- molybdenum hemicarbide (Mo$_2$C) in Pbcn, sulfur trapped by the carbon vacancy, S coordinated by 6 Mo, vacancy formation energy included, S referenced to S$_2$ gas and removed C to elemental C: DFT (r2SCAN) (remark: not checked against measurements) dissolution energy neglecting zero-point vibrations 1.33 eV, dissolution energy including zero-point vibrational energy 1.39 eV
- amorphous In-Ga-Zn oxide (In:Ga:Zn = 1:2:1), Ga atom (bonded to 4 O; 2.84 Å from the defect) at interstitial H (charge -1; as H on metal; nearest metals Ga at 1.6 Å, Ga at 1.8 Å, Ga at 2.8 Å, In at 3.0 Å and Ga at 3.2 Å): HSE06 on r2SCAN geometries (remark: such values missed their lab check; a learned potential made the glass; usually not the lowest form at this charge) ⁷¹Ga QCC (C_Q) -18.4 MHz
- the reaction SiHCl3* → SiHCl2* + Cl* on Si-terminated NbSi2(10-12) precovered with 16.3 F per nm², 1.53 nm² cell: optB88-vdW//rev-vdW-DF2 (remark: not checked against measurements; the surface itself rearranges; the layer rearranges into a higher form than its reference, and a lower one may exist; an adsorbed state may be short-lived; the layer has a lower arrangement that the search missed; may include a further rebuilding of the surface) energy change of the surface reaction, each species adsorbed on its own 1.44 eV
- wurtzite GaN in P63mc, B on Ga's site next to a vacancy of Ga, charge 0, C1 symmetry, local vibrational mode: the highest of 6: DFT (r2SCAN) (remark: the ground state's spin is unsure) KE(defect B)/KE(mode) 0.51, mode kinetic energy fraction on N at 1.59 Å from the defect's B 0.19, mode kinetic energy fraction on N at 1.67 Å from the defect's B 0.07, fraction of the mode's kinetic energy on an N atom 1.65 Å from the defect's B (larger fraction of 2 such atoms) 0.07, mode kinetic energy fraction on N at 1.65 Å from the defect B atom (lower value of 2 such neighbors) 0.05, angle between the c axis and the displacement of the defect B atom 67 deg